At the r²SCAN level, Cr₅W in Cmmm (remark: metallic, and in good metals electrons carry most of the heat) shows a bulk-to-shear modulus ratio of 1.14, a speed of longitudinal sound waves of 5.77 km s⁻¹, a transverse speed of sound of 3.67 km s⁻¹, an average sound velocity of 4.03 km s⁻¹, a θ_Debye of 507 K and a κ_L,min of 1.3 W m-1 K-1.